Simulation summary

We ran LDA on Sr₂ZrRuO₆ (No. 87) and found that its electronic DOS in a window of about ±0.2 eV centered on the Fermi energy is 0.307 states/eV per atom, its spin polarisation in the vicinity of the Fermi level is -74.57 % and its maximum local spin moment is 1.044 μB. When Ni₂Cu₂Al₃ (No. 107) ((001) biaxial strain, ε∥ = +2.4%, ε⊥ = 0) is calculated with rev-vdW-DF2, the electronic DOS in a window of about ±0.2 eV centered on the Fermi energy is 0.346 states/eV per atom. When A15 V₃Ir ([110], [001] shear strain component = +4.5%) is calculated with LDA (remark: doubtful), the electronic DOS in a window of about ±0.2 eV centered on the Fermi energy is 0.726 states/eV per atom. We ran N12 on Ti4P5 (I4/m) and found that its electronic DOS in a window of about ±0.2 eV centered on the Fermi energy is 0.411 states/eV per atom. When CaZn₂As₂ (No. 129) (lattice fixed to that of CaCu₂As₂) is calculated with r²SCAN (remark: doubtful), the electronic DOS in a window of about ±0.2 eV centered on the Fermi energy is 0.533 states/eV per atom. When Hf₂Sn (No. 139) ((001) biaxial strain, ε = +3%) is calculated with PBEsol (remark: doubtful: the average over energy may be far from the value at the Fermi level itself, and can even change the other way), the electronic DOS in a window of about ±0.2 eV centered on the Fermi energy is 0.571 states/eV per atom. When Mg4Pd3In (P4/mmm) is calculated with HSE06, the electronic DOS in a window of about ±0.2 eV centered on the Fermi energy is 0.276 states/eV per atom. We ran mBEEF on PdAg4Zn4 (I4/mmm) and found that its electronic DOS in a window of about ±0.2 eV centered on the Fermi energy is 0.301 states/eV per atom. We ran PBEsol on Mg₃Y₄Fe₂ (No. 10) and found that its electronic DOS in a window of about ±0.2 eV centered on the Fermi energy is 1.013 states/eV per atom, its spin polarisation in the vicinity of the Fermi level is -20.84 %, its Voigt–Reuss–Hill shear modulus is 23.47 GPa, its VRH Young's modulus is 60.48 GPa, its maximum local spin moment is 1.441 μB and its Poisson's ratio (Hill) is 0.288. We ran OFR2 on Cr₅Ir (No. 123) ((001) biaxial strain, ε = +3%) (remark: doubtful) and found that its electronic DOS in a window of about ±0.2 eV centered on the Fermi energy is 0.703 states/eV per atom, its spin polarisation in the vicinity of the Fermi level is 55.47 % and its maximum local spin moment is 1.701 μB. We ran AM05 on Ru₂Si (No. 225) and found that its electronic DOS in a window of about ±0.2 eV centered on the Fermi energy is 1.129 states/eV per atom and its average Fermi velocity is 4.963 10⁵ m/s. We ran r²SCAN on Ni₄Cu₂InGa (No. 139) and found that its electronic DOS in a window of about ±0.2 eV centered on the Fermi energy is 0.315 states/eV per atom. When MoCo (No. 221) (lattice fixed to that of TiCo) is calculated with MGGAC, the electronic DOS in a window of about ±0.2 eV centered on the Fermi energy is 0.772 states/eV per atom, the average Fermi velocity is 5.198 10⁵ m/s, the spin polarisation in the vicinity of the Fermi level is 16.69 % and the maximum local spin moment is 1.839 μB. We ran HSE06+D3(BJ) on Sn₃S₃Se₂Te (No. 156) ((0001) biaxial strain, ε = -1.6%) (remark: doubtful: the average over energy may be far from the value at the Fermi level itself, and can even change the other way) and found that its electronic DOS in a window of about ±0.2 eV centered on the Fermi energy is 0.096 states/eV per atom. We ran HSE06 on Ag₅Mg₃ (No. 12) (lattice fixed to that of Ag₅Ga₃) and found that its electronic DOS in a window of about ±0.2 eV centered on the Fermi energy is 0.237 states/eV per atom. We ran optB88-vdW on Ga₃BNAs₃ (No. 8) and found that its electronic DOS in a window of about ±0.2 eV centered on the Fermi energy is 0.078 states/eV per atom. We ran BEEF-vdW on Y₂Sc₂BiS₃ (No. 65) and found that its electronic DOS in a window of about ±0.2 eV centered on the Fermi energy is 0.461 states/eV per atom. We ran rev-vdW-DF2 on Nb₂SiSTe (No. 156) and found that its electronic DOS in a window of about ±0.2 eV centered on the Fermi energy is 0.365 states/eV per atom. We ran HSE06 on In₄SbTe₃S (No. 8) and found that its electronic DOS in a window of about ±0.2 eV centered on the Fermi energy is 0.213 states/eV per atom. We ran PBEsol on MnFe2PtCo2 (Cmmm) (remark: doubtful: the cells may differ in a second way, such as a distortion that only some of them made, so their differences needn't come from the stated change) and found that its electronic DOS in a window of about ±0.2 eV centered on the Fermi energy is 0.878 states/eV per atom, its spin polarisation in the vicinity of the Fermi level is -60.90 % and its maximum local spin moment is 3.313 μB. When Rh₅Al₃ (No. 65) is calculated with SCAN+rVV10, the electronic DOS in a window of about ±0.2 eV centered on the Fermi energy is 0.512 states/eV per atom. We ran r²SCAN on Sc₃Sn₂N₄ (No. 166) and found that its electronic DOS in a window of about ±0.2 eV centered on the Fermi energy is 0.278 states/eV per atom. When Ta₂HfS₂Se₄ (No. 156) (under 1 GPa) is calculated with r²SCAN+D3(BJ), the electronic DOS in a window of about ±0.2 eV centered on the Fermi energy is 0.553 states/eV per atom. We ran r²SCAN on Ca₂Ti₂O₅ (No. 123) and found that its electronic DOS in a window of about ±0.2 eV centered on the Fermi energy is 0.295 states/eV per atom, its Voigt–Reuss–Hill shear modulus is 77.34 GPa, its VRH Young's modulus is 199.0 GPa, its elastic constant C11 is 335.1 GPa, its elastic constant C12 is 168.8 GPa and its elastic constant C13 is 71.93 GPa.